Q: What does DFT (r2SCAN) give for Ti2NbZn3 (P4/mmm, #123)?
A: The absorption cross section per particle volume (C_abs/V) for a small sphere immersed in water, 400 to 700 nm is 14 μm²/μm³ and the absorption cross section per particle volume (C_abs/V) for a small sphere immersed in water, 700 to 1350 nm is 6.1 μm²/μm³.

Task: estimate the DFT (r2SCAN) result for ordered Au2In0.5Al0.5 (C2/m, #12).
Answer: absorption cross section per particle volume (C_abs/V) for a small sphere immersed in water, 400 to 700 nm 17 μm²/μm³ and absorption cross section per particle volume (C_abs/V) for a small sphere immersed in water, 700 to 1350 nm 2.6 μm²/μm³

Q: What does DFT (r2SCAN) give for Ca3Pt2P4 (C2/m, #12)?
A: The absorption cross section per particle volume (C_abs/V) for a small sphere immersed in water, 400 to 700 nm is 11 μm²/μm³ and the absorption cross section per particle volume (C_abs/V) for a small sphere immersed in water, 700 to 1350 nm is 8.0 μm²/μm³.

Q: What does DFT (r2SCAN) give for La3Cu2Ga9 (Immm, #71)?
A: The absorption cross section per particle volume (C_abs/V) for a small sphere immersed in water, 400 to 700 nm is 13 μm²/μm³ and the absorption cross section per particle volume (C_abs/V) for a small sphere immersed in water, 700 to 1350 nm is 4.3 μm²/μm³.

Task: estimate the r2SCAN+rVV10 result for BiSnSe (R3m, #160).
Answer: absorption cross section per particle volume (C_abs/V) for a small sphere immersed in water, 400 to 700 nm 8.9 μm²/μm³ and absorption cross section per particle volume (C_abs/V) for a small sphere immersed in water, 700 to 1350 nm 2.7 μm²/μm³

Task: estimate the DFT (r2SCAN) result for Ca3Ag2Au (P4/mmm, #123).
Answer: absorption cross section per particle volume (C_abs/V) for a small sphere immersed in water, 400 to 700 nm 45 μm²/μm³ and absorption cross section per particle volume (C_abs/V) for a small sphere immersed in water, 700 to 1350 nm 7.1 μm²/μm³

Task: estimate the DFT (r2SCAN) result for Hf2NiPdCu2In2 (P-4m2, #115).
Answer: absorption cross section per particle volume (C_abs/V) for a small sphere immersed in water, 400 to 700 nm 15 μm²/μm³ and absorption cross section per particle volume (C_abs/V) for a small sphere immersed in water, 700 to 1350 nm 5.2 μm²/μm³

Q: What does DFT (r2SCAN) give for LiIrGa2 (Fm-3m, #225)?
A: The absorption cross section per particle volume (C_abs/V) for a small sphere immersed in water, 400 to 700 nm is 26 μm²/μm³ and the absorption cross section per particle volume (C_abs/V) for a small sphere immersed in water, 700 to 1350 nm is 3.2 μm²/μm³.

Q: What does DFT (r2SCAN) give for V2InC (R-3m, #166)?
A: The absorption cross section per particle volume (C_abs/V) for a small sphere immersed in water, 400 to 700 nm is 12 μm²/μm³ and the absorption cross section per particle volume (C_abs/V) for a small sphere immersed in water, 700 to 1350 nm is 4.9 μm²/μm³.

Q: What does DFT (r2SCAN) give for Co2Rh4GaAl (P4/mmm)?
A: The absorption cross section per particle volume (C_abs/V) for a small sphere immersed in water, 400 to 700 nm is 11 μm²/μm³ and the absorption cross section per particle volume (C_abs/V) for a small sphere immersed in water, 700 to 1350 nm is 3.5 μm²/μm³.

Task: estimate the DFT (r2SCAN) result for ThFe5 (P6/mmm, #191).
Answer: absorption cross section per particle volume (C_abs/V) for a small sphere immersed in water, 400 to 700 nm 14 μm²/μm³ and absorption cross section per particle volume (C_abs/V) for a small sphere immersed in water, 700 to 1350 nm 4.3 μm²/μm³

Task: estimate the DFT (r2SCAN) result for TaNb2Au (P4mm, #99).
Answer: absorption cross section per particle volume (C_abs/V) for a small sphere immersed in water, 400 to 700 nm 13 μm²/μm³ and absorption cross section per particle volume (C_abs/V) for a small sphere immersed in water, 700 to 1350 nm 4.0 μm²/μm³

Task: estimate the DFT (r2SCAN) result for CeFeH5 (Immm, #71).
Answer: absorption cross section per particle volume (C_abs/V) for a small sphere immersed in water, 400 to 700 nm 13 μm²/μm³ and absorption cross section per particle volume (C_abs/V) for a small sphere immersed in water, 700 to 1350 nm 7.8 μm²/μm³

Q: What does DFT (r2SCAN) give for In6Ga2Sn (C2/m, #12)?
A: The absorption cross section per particle volume (C_abs/V) for a small sphere immersed in water, 400 to 700 nm is 3.9 μm²/μm³ and the absorption cross section per particle volume (C_abs/V) for a small sphere immersed in water, 700 to 1350 nm is 1.0 μm²/μm³.

Q: What does DFT (r2SCAN) give for ScZrNiZn (F-43m, #216)?
A: The absorption cross section per particle volume (C_abs/V) for a small sphere immersed in water, 400 to 700 nm is 15 μm²/μm³ and the absorption cross section per particle volume (C_abs/V) for a small sphere immersed in water, 700 to 1350 nm is 8.2 μm²/μm³.

Q: What does DFT (r2SCAN) give for La2Ni4AuSn3 (P-4m2, #115)?
A: The absorption cross section per particle volume (C_abs/V) for a small sphere immersed in water, 400 to 700 nm is 22 μm²/μm³ and the absorption cross section per particle volume (C_abs/V) for a small sphere immersed in water, 700 to 1350 nm is 6.7 μm²/μm³.

Task: estimate the DFT (r2SCAN) result for ZrZn4 (Imma, #74).
Answer: absorption cross section per particle volume (C_abs/V) for a small sphere immersed in water, 400 to 700 nm 16 μm²/μm³ and absorption cross section per particle volume (C_abs/V) for a small sphere immersed in water, 700 to 1350 nm 5.2 μm²/μm³

Q: What does DFT (r2SCAN) give for LaCuAs2 (Fmm2, #42)?
A: The absorption cross section per particle volume (C_abs/V) for a small sphere immersed in water, 400 to 700 nm is 11 μm²/μm³ and the absorption cross section per particle volume (C_abs/V) for a small sphere immersed in water, 700 to 1350 nm is 5.0 μm²/μm³.

Task: estimate the DFT (r2SCAN) result for NaCu4As2 (R-3m, #166).
Answer: absorption cross section per particle volume (C_abs/V) for a small sphere immersed in water, 400 to 700 nm 13 μm²/μm³ and absorption cross section per particle volume (C_abs/V) for a small sphere immersed in water, 700 to 1350 nm 8.9 μm²/μm³

Task: estimate the DFT (r2SCAN) result for ZrCrP (I4/mmm, #139).
Answer: absorption cross section per particle volume (C_abs/V) for a small sphere immersed in water, 400 to 700 nm 13 μm²/μm³ and absorption cross section per particle volume (C_abs/V) for a small sphere immersed in water, 700 to 1350 nm 4.3 μm²/μm³

Q: What does DFT (r2SCAN) give for Y3Pd3Ga8 (Immm, #71)?
A: The absorption cross section per particle volume (C_abs/V) for a small sphere immersed in water, 400 to 700 nm is 12 μm²/μm³ and the absorption cross section per particle volume (C_abs/V) for a small sphere immersed in water, 700 to 1350 nm is 3.6 μm²/μm³.

Q: What does DFT (r2SCAN) give for Cu2Au2Zn (C2/m, #12)?
A: The absorption cross section per particle volume (C_abs/V) for a small sphere immersed in water, 400 to 700 nm is 29 μm²/μm³ and the absorption cross section per particle volume (C_abs/V) for a small sphere immersed in water, 700 to 1350 nm is 1.1 μm²/μm³.

Q: What does DFT (r2SCAN) give for WRu2 (C2/m, #12)?
A: The absorption cross section per particle volume (C_abs/V) for a small sphere immersed in water, 400 to 700 nm is 7.5 μm²/μm³ and the absorption cross section per particle volume (C_abs/V) for a small sphere immersed in water, 700 to 1350 nm is 2.8 μm²/μm³.

Q: What does DFT (r2SCAN) give for ZrPdAuGa (F-43m, #216)?
A: The absorption cross section per particle volume (C_abs/V) for a small sphere immersed in water, 400 to 700 nm is 17 μm²/μm³ and the absorption cross section per particle volume (C_abs/V) for a small sphere immersed in water, 700 to 1350 nm is 5.2 μm²/μm³.

Q: What does DFT (r2SCAN) give for Ba2AgGe3 (Fmmm, #69)?
A: The absorption cross section per particle volume (C_abs/V) for a small sphere immersed in water, 400 to 700 nm is 13 μm²/μm³ and the absorption cross section per particle volume (C_abs/V) for a small sphere immersed in water, 700 to 1350 nm is 5.4 μm²/μm³.

Task: estimate the DFT (r2SCAN) result for HfZr2CoCu2Al3 (Amm2, #38).
Answer: absorption cross section per particle volume (C_abs/V) for a small sphere immersed in water, 400 to 700 nm 14 μm²/μm³ and absorption cross section per particle volume (C_abs/V) for a small sphere immersed in water, 700 to 1350 nm 5.1 μm²/μm³

Q: What does r2SCAN+rVV10 give for BaLa4Sb5 (Immm)?
A: The absorption cross section per particle volume (C_abs/V) for a small sphere immersed in water, 400 to 700 nm is 12 μm²/μm³ and the absorption cross section per particle volume (C_abs/V) for a small sphere immersed in water, 700 to 1350 nm is 8.4 μm²/μm³.

Task: estimate the DFT (r2SCAN) result for MgZr5Al3 (P63/mcm, #193).
Answer: absorption cross section per particle volume (C_abs/V) for a small sphere immersed in water, 400 to 700 nm 12 μm²/μm³ and absorption cross section per particle volume (C_abs/V) for a small sphere immersed in water, 700 to 1350 nm 5.3 μm²/μm³

Task: estimate the DFT (r2SCAN) result for TiTa4W3 (Pmmm).
Answer: absorption cross section per particle volume (C_abs/V) for a small sphere immersed in water, 400 to 700 nm 14 μm²/μm³ and absorption cross section per particle volume (C_abs/V) for a small sphere immersed in water, 700 to 1350 nm 4.6 μm²/μm³

Task: estimate the DFT (r2SCAN) result for LaMg9Rh2 (I41/amd, #141).
Answer: absorption cross section per particle volume (C_abs/V) for a small sphere immersed in water, 400 to 700 nm 20 μm²/μm³ and absorption cross section per particle volume (C_abs/V) for a small sphere immersed in water, 700 to 1350 nm 4.6 μm²/μm³

Q: What does DFT (r2SCAN) give for Sr2GaSi3 (Pmm2, #25)?
A: The absorption cross section per particle volume (C_abs/V) for a small sphere immersed in water, 400 to 700 nm is 17 μm²/μm³ and the absorption cross section per particle volume (C_abs/V) for a small sphere immersed in water, 700 to 1350 nm is 11 μm²/μm³.

Q: What does DFT (r2SCAN) give for DyZn5 (P6/mmm, #191)?
A: The absorption cross section per particle volume (C_abs/V) for a small sphere immersed in water, 400 to 700 nm is 11 μm²/μm³ and the absorption cross section per particle volume (C_abs/V) for a small sphere immersed in water, 700 to 1350 nm is 5.8 μm²/μm³.